First-principles data

formula; symmetry; case; functional; remark; result; lab value
GdV6Ge4Si2; P6/mmm; -; PBE+U; -; heat of formation -0.4 eV atom⁻¹; -
MoVSn2Se8; P2/m; -; rev-vdW-DF2; -; "minimum distance from V to its nearest neighbors 2.474 Å; longest V bond length in the first coordination shell 2.525 Å"; -
cubic Cs3Sb; Fm-3m; -; HSE03; -; computed bandgap energy 1.0 eV; band gap = 1.6 eV (DO3)
SrAl4; I4/mmm; -; r²SCAN; -; "near-Fermi-level density of states (DOS, window half-width ≈ 0.2 eV) 0.231 states/eV per atom; melting point 1331 K"; melting point = 1040 °C (tetragonal)
AlN; -; sheet; r2SCAN+D3(BJ)-ATM; -; conduction band minimum below the vacuum level 2.1 eV; -
Se3As2S11; P-1; -; PBE+D3(BJ); doubtful; electron effective mass m* 0.55 m_0; -
TaRe3S6Te2; P-6m2; -; LDA; -; magnetization M 0.0 μB/atom; -
SnGe2Si; Cm; -; PBE; -; atomic volume 26 Å³/atom; -
BiSbS3; -; sheet, on the lattice of BiSbSe3; PBEsol; doubtful; IP 6.2 eV; -
titanium diselenide (TiSe2); -; 2D slab; PBEsol; -; "⟨dNN⟩ 2.532 Å; thickness t measured between outermost atomic centres 3.111 Å; cell length a 3.461 Å; average nearest-neighbor distance at the 6-coordinate Ti site 2.532 Å"; -
PbSnSSe; P4/mmm; +1% uniaxial strain along [110]; LDA; -; "cell length a 4.176 Å; c 5.888 Å; density ρ 7.067 g/cc; ⟨dNN⟩ 2.937 Å; minimum distance from Pb to its nearest neighbors 2.937 Å; longest Pb bond length in the first coordination shell 2.969 Å"; -
titanium digermanide (TiGe2); I4/mmm; -; PBEsol; -; "basal-plane resistivity scaling figure of merit (ρ0λ) 8.411 10⁻¹⁶ Ω m²; ρ0λ along c 22.97 10⁻¹⁶ Ω m²"; -